According to PBEsol, Zr substituting for Ti in calcite-type TiBO3 (space group R-3c) (1 in 8) has an electronic DOS in a window of about ±0.4 eV centered on the Fermi energy of 0.501 states/eV per atom, a spin polarization near the Fermi level of 95.23 %, a net spin magnetisation per cell of 8 Bohr magnetons and a largest single-site spin moment (m_max) of 0.890 Bohr magnetons.

According to AM05, Ti3AuC (space group Pm-3m) has an electronic DOS in a window of about ±0.4 eV centered on the Fermi energy of 0.720 states/eV per atom.

At the HSE06 level, Ge substituting for C in Zr4CN3 (space group P4/mmm) (1 in 4) shows a substitution energy of 4.27 eV.

According to DD-r2SCANH, a neutral native Cl interstitial (Cl_i) in CsMnBiCl6 (space group P312) (27-atom host supercell) has a calculated HOMO-LUMO gap of 3.224 eV, a net spin magnetisation per cell of 14 Bohr magnetons and a largest single-site spin moment (m_max) of 4.660 Bohr magnetons.

According to r2SCAN+rVV10, a neutral O vacancy (next to 1 Pb and 2 Ti) in TiPbO4 (space group I41md) (24-atom cell, from the pure elements) (remark: doubtful: the cell's symmetry or starting geometry may have kept it from a lower structure) has a formation energy E_f of 1.61 eV.

At the HSEsol level, BaSrLa2V2O8 (space group Amm2) (remark: doubtful) shows a calculated electronic band gap of 0.63 eV.

According to PBEsol, Na4FeO3 (space group Cc) has a largest single-site spin moment (m_max) of 3.121 Bohr magnetons.

According to HSE06, Ir5RhCo8 (space group C2) (remark: doubtful: it includes the strain energy of another functional's geometry) has a heat of formation of -0.02 eV atom⁻¹.

At the vdW-DF-C09 level, Cu on the Pd site (Cu_Pd) in PdSe2O5 (space group C2/c) (1-in-4 replacement) shows a net spin magnetisation per cell of 1 Bohr magnetons and a largest single-site spin moment (m_max) of 0.516 Bohr magnetons.

According to PBEsol+DMFT, FeGe2 (space group P42/mnm) has a long-time d-shell moment in the paramagnet (maximum over sites) of 0.081 Bohr magnetons, a maximum equal-time d-shell moment of 1.638 Bohr magnetons and a quasiparticle mass enhancement factor m*/mb of 1.257.

At the HSE06 level, a (010)-cut slab of Pt5Ni (roughly 12 Å in thickness, outermost Pt sites occupied by Ir) shows a calculated electronic band gap of 0.00 eV.

At the r2SCAN level, a neutral Zn vacancy (site 2 of 3) in Zr4NbZn5 (space group P4/mmm) (40-atom cell, from the pure elements) shows a formation energy E_f of 1.55 eV.

At the HSE06 level, a (110)-cut slab of YAu2In (roughly 7 Å in thickness, outermost Au sites occupied by Cu) shows an electronic DOS in a window of about ±0.2 eV centered on the Fermi energy of 0.468 states/eV per atom.

At the PBEsol+DMFT level, a neutral Br vacancy (site 2 of 2) in Na2PbMnBr6 (space group R3) (30-atom cell) shows a long-time d-shell moment in the paramagnet (maximum over sites) of 4.874 Bohr magnetons and a maximum equal-time d-shell moment of 4.886 Bohr magnetons.

At the MACE-MPA-0+D3(BJ) (machine-learned potential) level, a neutral N antisite on the Ga site (N_Ga) (site 2 of 3) in InGa5Al2N8 (space group C222) (relative to the pure elements, supercell of 32 atoms) shows a formation energy E_f of 6.78 eV.

According to vdW-DF2, a (110)-oriented surface of Sr2PtH6 (space group Cmce) (thickness t = 7.7 Å) has a valence band maximum below the vacuum level of 4.36 eV.

At the LDA level, W2MoS4Te2 (space group Cm) shows a CBM effective mass of 0.61 m₀.

According to HSE06, a (101)-oriented surface of PtAu4Cu5 (space group P4/mmm) (thickness t = 11.0 Å) (remark: doubtful) has a work function Φ of 4.82 eV.

At the HSEsol level, U2Ir2Sn (space group P4/mbm) shows an electronic DOS in a window of about ±0.2 eV centered on the Fermi energy of 0.551 states/eV per atom, a spin polarization near the Fermi level of 28.76 % and a largest single-site spin moment (m_max) of 1.886 Bohr magnetons.

At the HSE06 level, a neutral Mo antisite on the Ag site (Mo_Ag) in Mo4Pt3Ag (space group Cmm2) (32-atom host supercell) shows an electronic DOS in a window of about ±0.4 eV centered on the Fermi energy of 0.440 states/eV per atom.

According to optB88-vdW, Mg2Si3O8 (space group C2/m) has a calculated electronic band gap of 5.48 eV.

At the HSE06 level, a neutral O vacancy (next to 1 Ni and 2 Te) in NiTe2V2O10 (space group P-1) (30-atom cell) shows a calculated largest eigenvalue gap in the neighborhood of the Fermi level of 1.475 eV, a calculated HOMO-LUMO gap of 1.475 eV, a net spin magnetisation per cell of 4 Bohr magnetons and a largest single-site spin moment (m_max) of 1.705 Bohr magnetons.

According to WC, a neutral H interstitial in PdAl6Ge2 (space group P31m) (27-atom cell, from the pure elements) (remark: doubtful: it includes the strain energy of another functional's geometry) has a formation energy E_f of 0.42 eV.

According to HSE06, Fe on the Co site (Fe_Co) in Co3N (space group P6_322) (1-in-18 replacement) has an electronic DOS in a window of about ±0.4 eV centered on the Fermi energy of 0.125 states/eV per atom, a spin polarization near the Fermi level of 12.03 %, a net spin magnetisation per cell of 38.99 Bohr magnetons and a largest single-site spin moment (m_max) of 3.263 Bohr magnetons.

According to PBEsol, a (0001)-oriented surface of RhCu3Ga3 (space group P6_3/m) (thickness t = 10.3 Å) has an E_surf of 1.23 J m⁻².

According to HSEsol, a neutral Pd monovacancy (V_Pd) (site 1 of 5) in ZrTiPd14 (space group P4/mmm) (32-atom host supercell) has an electronic DOS in a window of about ±0.4 eV centered on the Fermi energy of 0.650 states/eV per atom.

According to HSE06, the (11-20) surface of Hf2ZrC2N (space group P3m1) (4.9 Å film) has an electronic DOS in a window of about ±0.2 eV centered on the Fermi energy of 0.294 states/eV per atom.

According to PBEsol, Mn substituting for Sc (site 2 of 3) in Sc3InN4 (space group Pmmn) (1 in 12) (remark: doubtful: the moment doesn't fit the electron count, so bands are partly filled on this k-mesh) has a calculated largest eigenvalue gap in the neighborhood of the Fermi level of 0.207 eV and a calculated HOMO-LUMO gap of 0.000 eV.

At the WC level, Si6C5Ge (space group Pm) shows an electronic DOS in a window of about ±0.4 eV centered on the Fermi energy of 0.088 states/eV per atom.

According to HSE06, Au2InSn3 (space group P-6m2) has an electronic DOS in a window of about ±0.4 eV centered on the Fermi energy of 0.406 states/eV per atom.

According to r2SCAN, the (100) surface of Ba4SbTe2Cl (space group I4/mmm) (6.9 Å film) has an E_surf of 0.29 J m⁻².

At the LDA level, Fe substituting for Ge (6-fold site) in CaGe2O5 (space group Pbam) (1 in 8) shows a net spin magnetisation per cell of 2 Bohr magnetons and a largest single-site spin moment (m_max) of 1.663 Bohr magnetons.